DFT results

r2SCAN predicts that W₃Sb₇ (tungsten antimonide) (Im-3m, no. 229) has a N(E) within ~0.4 eV of EF of 0.785 states/eV per atom.

WC predicts that Hf3TaTi4Si8 (Pm) (remark: doubtful: the average over energy may be far from the value at the Fermi level itself, and can even change the other way) has a N(E) within ~0.4 eV of EF of 0.368 states/eV per atom.

PBE+D3(BJ) gives Nb₃VSe₄Te₄ (P3m1, no. 156) (biaxially strained by +2% in the (10-10) plane) a N(E) within ~0.4 eV of EF of 0.719 states/eV per atom, a spin polarization near EF of -3.36 %, a highest spin magnetic moment among all atomic sites of 0.804 Bohr magnetons, a strain energy per atom of 4.711 meV per atom and an avg. in-plane stress (+ = tension) of 1.718 GPa.

r2SCAN predicts that TiV₃O₈ (titanium vanadium oxide) (P2/m, no. 10) (biaxially strained by +1% in the (001) plane) has a N(E) within ~0.4 eV of EF of 0.416 states/eV per atom, a spin polarization near EF of 99.76 %, a highest spin magnetic moment among all atomic sites of 1.308 Bohr magnetons, a strain energy per atom of 1.959 meV per atom and an avg. in-plane stress (+ = tension) of 3.324 GPa.

WC gives intermetallic MnFe₂Pt₂Ni₇ (Pmmm, no. 47) a N(E) within ~0.4 eV of EF of 0.890 states/eV per atom, a spin polarization near EF of -33.18 % and a highest spin magnetic moment among all atomic sites of 3.459 Bohr magnetons.

PBE+rVV10L predicts that MnSe2 (Fd-3m) (on the lattice of MnS2) has a N(E) within ~0.4 eV of EF of 0.502 states/eV per atom, a spin polarization near EF of -9.11 % and a highest spin magnetic moment among all atomic sites of 2.681 Bohr magnetons. As measured, unstrained MnSe2 (cubic, Pa-3) has an ordered moment of 5 μB (for Mn, 4.2 K).

AM05 gives ZrVSi₄ (zirconium vanadium silicide) (P2/c, no. 13) (lattice parameters set to ZrTiSi₄ values) a N(E) within ~0.4 eV of EF of 0.397 states/eV per atom.

PBEsol gives In₇GaNSb₇ (Cm, no. 8) a N(E) within ~0.4 eV of EF of 0.171 states/eV per atom.

PBEsol gives intermetallic WMn (P4/mmm, no. 123) a N(E) within ~0.4 eV of EF of 1.210 states/eV per atom and a highest spin magnetic moment among all atomic sites of 0.724 Bohr magnetons.

PBEsol gives TaNbW₂Se₈ (tantalum niobium tungsten selenide) (Pm, no. 6) a N(E) within ~0.4 eV of EF of 0.571 states/eV per atom.

PBE gives TaSi7C8 (R3m) a N(E) within ~0.4 eV of EF of 0.169 states/eV per atom.

LDA predicts that WZr₂SnS₈ (tungsten zirconium tin sulfide) (Pm, no. 6) (pressure: 4 GPa) has a N(E) within ~0.4 eV of EF of 0.254 states/eV per atom.

PBE predicts that YSc₂N₃ (yttrium scandium nitride) (P-3m1, no. 164) (ε_biax = +1% in the (0001) plane, all other strains zero) has a N(E) within ~0.4 eV of EF of 0.036 states/eV per atom.

LDA (VWN) gives cadmium(II) selenide (P6₃/mmc, no. 194) (remark: doubtful) a N(E) within ~0.4 eV of EF of 0.070 states/eV per atom.

LDA (VWN) predicts that intermetallic MnFeNi₂ (Pmmm, no. 47) (biaxially strained by +1% in the (001) plane) has a N(E) within ~0.4 eV of EF of 1.062 states/eV per atom and a highest spin magnetic moment among all atomic sites of 2.653 Bohr magnetons.

PBEsol gives MoAl2 (I41/amd) a N(E) within ~0.4 eV of EF of 0.791 states/eV per atom.

LDA gives Ge₄S₅Te₃ (Pm, no. 6) (lattice parameters set to Hf₄S₅Te₃ values) a N(E) within ~0.4 eV of EF of 0.416 states/eV per atom.

LDA predicts that Mo₃ReS₄Te₄ (Pm, no. 6) has a N(E) within ~0.4 eV of EF of 0.353 states/eV per atom.

RPBE gives NbCo₂NiSi₂ (niobium cobalt nickel silicide) (Pmn2₁, no. 31) a N(E) within ~0.4 eV of EF of 0.755 states/eV per atom.

PBEsol predicts that HfW₃Mo₂N₆ (hafnium tungsten molybdenum nitride) (P-3m1, no. 164) (biaxially strained by -2% in the (0001) plane) has a N(E) within ~0.4 eV of EF of 0.389 states/eV per atom, a strain energy per atom of 19.13 meV per atom and an avg. in-plane stress (+ = tension) of -14.99 GPa.

PBEsol predicts that ZrTiSi₄ (zirconium titanium silicide) (C2/m, no. 12) (biaxially strained by +1% in the (010) plane) has a N(E) within ~0.4 eV of EF of 0.290 states/eV per atom, a strain energy per atom of 2.351 meV per atom and an avg. in-plane stress (+ = tension) of 2.444 GPa.

r2SCAN predicts that CoWP (cobalt tungsten phosphide) (Pnma, no. 62) has a N(E) within ~0.4 eV of EF of 0.585 states/eV per atom.

PBE gives TaNbN₂ (tantalum niobium nitride) (Cm, no. 8) a N(E) within ~0.4 eV of EF of 0.090 states/eV per atom and a ΔE relative to the Imm2 configuration of -0.592 meV per atom.

PBEsol predicts that intermetallic Ti₃MoAl₈ (Imm2, no. 44) (uniaxial strain ε = -2% along [100]) has a N(E) within ~0.4 eV of EF of 0.554 states/eV per atom, a strain energy per atom of 2.176 meV per atom and a longitudinal stress in uniaxial tension (+) or compression (−) of -2.346 GPa.